- InAl₂As₃ (indium aluminum arsenide) (Cmc2₁): PBE G_H 33.60 GPa, Young's modulus E in the Hill approximation 85.13 GPa, polycrystalline Poisson's ratio ν (Hill average) 0.267, theoretical Vickers hardness (H_v, empirical model) 5.074 GPa, longitudinal sound velocity v_l (polycrystalline) 4.955 km/s
- DyY₂CoGe₂ (dysprosium yttrium cobalt germanide) (Pnma): PBE ΔE_f -0.74 eV/atom
- B2 TiRu, (001) in-plane biaxial strain of -1.6%: PBEsol density of states within about 0.2 eV of the Fermi energy 0.258 states/eV per atom, Fermi-surface average of v_F 7.148 10⁵ m/s
- LaYO₃ (lanthanum yttrium oxide) (P-3m1), (0001) in-plane biaxial strain of +1.6%: PET-OMAD-S (machine-learned potential) atomic volume 14.9 Å³/atom
- Hg₂PF (R3m), at a pressure of 4.5 GPa: optB88-vdW density of states within about 0.2 eV of the Fermi energy 0.163 states/eV per atom
- MgCo₃O₄ (magnesium cobalt oxide) (P2/m): PBEsol atomic volume 8.9 Å³/atom
- Pd6GeBi (R-3m): r2SCAN atomic volume 16.2 Å³/atom
- CdMg₃S₂Se₂ (P3m1): PET-OMAD-S (machine-learned potential) ΔE_f -1.12 eV/atom
- PbSe (lead selenide) (Fm-3m), in the PbS lattice: PET-MAD-S 1.6 (machine-learned potential) longitudinal sound velocity v_l (polycrystalline) 3.506 km/s, S-wave velocity of the polycrystalline material 1.744 km/s, Debye temperature from elastic constants 194.8 K; vs experimental value: unstrained PbSe (Fm-3m): transverse speed of sound = 1750 m/s (300 K, ultrasonic pulse-echo), Debye temperature = 156 K (0 K); unstrained PbSe (NaCl type, Fm-3m): longitudinal speed of sound = 3220 m/s
- anatase TiO₂, (100) in-plane biaxial strain of +1.6%: Buckingham (force field) E(ε) − E(0) 6.720 meV/atom, average in-plane stress (σ_xx + σ_yy)/2 (tensile > 0) 5.693 GPa
- L12 LaSn₃: PBE+D3 (remark: doubtful) density of states within about 0.2 eV of the Fermi energy 0.590 states/eV per atom, Fermi-surface average of v_F 5.639 10⁵ m/s
- MnCd (Pm-3m): r2SCAN net magnetization 0.00 Bohr magnetons per atom
- ScAl₂N₃ (scandium aluminum nitride) (Cm), +2.4% uniaxial strain parallel to [100]: PBE lattice parameter along the a axis 12.04 Å, b lattice parameter 3.241 Å, c lattice constant 7.612 Å, calculated density 3.246 g cm⁻³, average nearest-neighbor distance 1.938 Å, minimum first-shell coordination distance d_min of Sc 2.029 Å
- Cs6AuCuO2 (P-6m2), +1% biaxial strain in the (0001) plane: RPBE+D3 computed bandgap 1.63 eV
- Ge₂PBr, two-dimensional (2D) nanosheet, ε_biax = -2.4% in plane: HSE06 electron affinity χ 4.16 eV
- PbBeS₂ (lead beryllium sulfide) (P3m1): HSE06@PBE computed bandgap 1.39 eV
- CdCl₂ (cadmium chloride), two-dimensional (2D) nanosheet, +3% in-plane uniaxial strain perpendicular to the shortest lattice vector, other dimensions fixed: SevenNet-0+D3(BJ) (machine-learned potential) E(ε) − E(0) 3.265 meV/atom, 2D uniaxial stress σ (positive in tension) 0.783 N/m
- Ba₂ZrSnO₆ (barium zirconium tin oxide) (Fm-3m), -1.5% uniaxial strain parallel to [111]: PBE lattice parameter along the a axis 8.386 Å, calculated density 6.541 g cm⁻³, average nearest-neighbor distance 2.263 Å, minimum first-shell coordination distance d_min of Ba 2.943 Å, distance from Ba to its farthest first-shell neighbor 2.983 Å, average strain perpendicular to the loading direction 0.380 %
- InGaAl2O6 (Cm), +0.5% biaxial strain in the (001) plane: MACE-MPA-0 (machine-learned potential) atomic volume 11.2 Å³/atom
- Sc5InN6 (P2/m): PET-MAD-S 1.6 (machine-learned potential) atomic volume 11.5 Å³/atom
- MgCd₂SnO₄ (magnesium cadmium tin oxide) (Amm2): PBE ΔE_f -1.34 eV/atom
- KLiBi₂O₆ (potassium lithium bismuth oxide) (R3): PBEsol lattice parameter along the a axis 5.740 Å, c lattice constant 14.43 Å, calculated density 6.774 g cm⁻³, average nearest-neighbor distance 2.148 Å
- CoRu₃GeSi₃ (Pm): r2SCAN net magnetization 0.10 Bohr magnetons per atom
- InS (C2/m), +2% biaxial strain in the (010) plane: PBE+D3(BJ) lattice parameter along the a axis 11.90 Å, b lattice parameter 3.920 Å, c lattice constant 4.328 Å, calculated density 5.172 g cm⁻³, average nearest-neighbor distance 2.580 Å, minimum first-shell coordination distance d_min of In 2.580 Å; vs experimental value: unstrained InS (Pnnm): density = 5.18 g/cm³
- CaVAsO₆ (Cm): r2SCAN ΔE_f -2.33 eV/atom
- Ni₃S₄ (nickel sulfide) (Fd-3m), uniaxial strain ∥ [111]: +3%, transverse dimensions constant: PBEsol density of states within about 0.4 eV of the Fermi energy 0.624 states/eV per atom, E(ε) − E(0) 7.883 meV/atom, σ_uniaxial (tensile > 0) 5.590 GPa
- BaSrRu₂O₆ (barium strontium ruthenium oxide) (Imm2), (001) in-plane biaxial strain of +0.5%: PBE density of states within about 0.2 eV of the Fermi energy 0.383 states/eV per atom, spin polarization ratio near the Fermi energy -43.12 %, largest local spin magnetic moment μ_spin 1.334 μ_B, E(ε) − E(0) 0.443 meV/atom, average in-plane stress (σ_xx + σ_yy)/2 (tensile > 0) 1.352 GPa
- SbB₇P₈ (Imm2): PBE+D3(BJ) computed bandgap 0.00 eV
- cubic perovskite CaZrO₃: PBEsol (remark: without LO-TO splitting) highest-frequency Γ mode without LO–TO splitting 607 1/cm
- Al4P2AsSb (Cm): HSE06 computed minimum direct band gap 1.507 eV
- Gd₆Ni₂Ga intermetallic (Immm): PBE+U ΔE_f -0.29 eV/atom
- fluorite-type LaH₂ (Fm-3m): rev-vdW-DF2 density of states within about 0.2 eV of the Fermi energy 0.292 states/eV per atom, Fermi-surface average of v_F 5.500 10⁵ m/s, G_H 34.05 GPa, Young's modulus E in the Hill approximation 87.88 GPa, elastic constant C11 96.17 GPa, elastic constant C12 56.85 GPa